## Pt2CuAl2 [P4/mbm], neutral Al vacancy, 30-atom cell, from the pure elements
PET-OMAD-S (machine-learned potential) results
formation energy E_f: 2.3 eV

## Mg2CuAl [P6_3/mmc, no. 194], (0001)-oriented surface, thickness t = 12.6 Å
hybrid DFT (HSE06) results
remark: doubtful: it includes the strain energy of another functional's geometry
surface energy: 0.8 J/m²

## In4GaTe3Se2 [Cm], neutral Te vacancy (site 2 of 3), 30-atom cell
vdW-DF-cx results
density of states within about 0.4 eV of the Fermi energy: 0.351 states/eV per atom

## Sn2Si4C3Ge3 [P1, no. 1], point defect V_{Si}[0] (site 4 of 4), 24-atom host supercell
DFT (PBEsol) results
density of states within about 0.4 eV of the Fermi energy: 0.190 states/eV per atom